Calculated properties

formula; symmetry; system; theory; remark; substitution energy E_sub [eV]
β-Sr₂SiO₄; No. 14; Ru on the Si site (Ru_Si), 1 in every 4 substituted; r2SCAN+D3(BJ); doubtful: it includes the strain energy of another functional's geometry; 8.47